When TiNbTe4 [P2/m, no. 10] is calculated with r2SCAN+rVV10, the ε2^inter(0.5 eV) is 33, the ε2^inter(0.75 eV) is 23, the ε2^inter(1 eV) is 12, the ε2^inter(1.25 eV) is 11, the ε2^inter(1.5 eV) is 9.5 and the ε2^inter(2 eV) is 5.8. When Zr3NbC2N2 [R-3m] is calculated with r²SCAN, the ε2^inter(3 eV) is 3.9 and the ε2^inter(5 eV) is 11. When Hf3ZrSi4 [Pm, no. 6] is calculated with r²SCAN, the ε2^inter(0.5 eV) is 62, the ε2^inter(0.75 eV) is 49, the ε2^inter(1 eV) is 39, the ε2^inter(1.25 eV) is 32, the ε2^inter(1.5 eV) is 26 and the ε2^inter(2 eV) is 19. When La3AlC3 [Pmma, no. 51] is calculated with r2SCAN+rVV10, the ε2^inter(3 eV) is 6.9 and the ε2^inter(5 eV) is 5.5. When Zr6RhIn [R-3] is calculated with r²SCAN, the ε2^inter(0.5 eV) is 82, the ε2^inter(0.75 eV) is 59, the ε2^inter(1 eV) is 47, the ε2^inter(1.25 eV) is 37, the ε2^inter(1.5 eV) is 33 and the ε2^inter(2 eV) is 24. When La4Ir2Pd [C2/m, no. 12] is calculated with r²SCAN, the ε2^inter(0.5 eV) is 31, the ε2^inter(0.75 eV) is 26, the ε2^inter(1 eV) is 28, the ε2^inter(1.25 eV) is 24, the ε2^inter(1.5 eV) is 19 and the ε2^inter(2 eV) is 12. When Sc3OsC4 [Immm] is calculated with r²SCAN, the ε2^inter(0.5 eV) is 4.9, the ε2^inter(0.75 eV) is 6.1, the ε2^inter(1 eV) is 9.3, the ε2^inter(1.25 eV) is 12, the ε2^inter(1.5 eV) is 12 and the ε2^inter(2 eV) is 18. We ran r2SCAN+U+rVV10 on Cs2AgCuBr4Cl2 [I4/mmm, no. 139] and found that its ε2^inter(3 eV) is 0.50 and its ε2^inter(5 eV) is 0.67. When Ba4InSn3 [Pmm2] is calculated with r²SCAN, the ε2^inter(0.5 eV) is 6.8, the ε2^inter(0.75 eV) is 12, the ε2^inter(1 eV) is 7.4, the ε2^inter(1.25 eV) is 7.9, the ε2^inter(1.5 eV) is 9.9 and the ε2^inter(2 eV) is 15. We ran r²SCAN on Au5Zn5Al2 [R-3m, no. 166] and found that its ε2^inter(0.5 eV) is 71, its ε2^inter(0.75 eV) is 56, its ε2^inter(1 eV) is 48, its ε2^inter(1.25 eV) is 38, its ε2^inter(1.5 eV) is 32 and its ε2^inter(2 eV) is 24. When LaPt2In [P63/mmc, no. 194] is calculated with r²SCAN, the ε2^inter(3 eV) is 11 and the ε2^inter(5 eV) is 8.6. When TaPt6Cu5 [Cmmm, no. 65] is calculated with r²SCAN, the ε2^inter(3 eV) is 17 and the ε2^inter(5 eV) is 6.6.